DFT results

* reaction MoCp2Cl2* + Si* → MoCp2Cl* + SiCl* on Mo(110): r2SCAN+rVV10//rev-vdW-DF2 (remark: this method puts whole depositions too far uphill) reaction energy at infinite separation of the adsorbed species -2.56 eV
* the reaction Ru(CH2CHCHCH2)(PhEt)* + O* → Ru(CH2CHCHCH)(PhEt)* + OH* on Ru(10-15), PhEt: ethylbenzene: rev-vdW-DF2 (remark: this method puts whole depositions too far uphill) reaction energy at infinite separation of the adsorbed species -1.26 eV